{"formula": "the gas-phase ligand exchange SiBr4 + AlI3 → SiBr3I + AlBrI2", "xc": "transition-state theory with Eckart tunneling on r2SCAN-D4//ωB97X-D3(BJ)", "remark": "not checked against measurements", "common logarithm of the high-pressure limiting rate coefficient in cm³ molecule⁻¹ s⁻¹ at 100 °C": -25.8, "common logarithm of the high-pressure limiting rate coefficient in cm³ molecule⁻¹ s⁻¹ at 200 °C": -23.7, "common logarithm of the high-pressure limiting rate coefficient in cm³ molecule⁻¹ s⁻¹ at 300 °C": -22.2, "common logarithm of the high-pressure limiting rate coefficient in cm³ molecule⁻¹ s⁻¹ at 400 °C": -21.2}
{"formula": "Si on Ga's site with added H near the interface of Al2O3 on GaN(0001)", "case": "interface 1 (Al2O3 on Ga-polar GaN(0001)), 3.5 Å into the GaN", "xc": "hybrid DFT (HSE06)", "remark": "one site in one model; not checked against measurements", "H trapping energy relative to the H interstitial 5.1 Å into GaN (positive = bound), E_F = E_C of GaN [eV]": 0.71}